DFT results

crystal & space group & method & result \\
\hline
PbCs$_2$I$_4$ & C2/m, #12 & r²SCAN+rVV10 & formation energy from the elements -1.3 eV per atom \\
CuVO$_7$Se$_2$ & P2$_1$/c, #14 & r²SCAN+rVV10 & elastic stiffness constant C$_{11}$ 48.0 GPa; elastic stiffness constant C$_{12}$ 8.1 GPa; elastic stiffness constant C$_{13}$ 15.7 GPa; elastic stiffness constant C$_{22}$ 130 GPa; elastic stiffness constant C$_{23}$ 49.8 GPa; elastic stiffness constant C$_{33}$ 102 GPa \\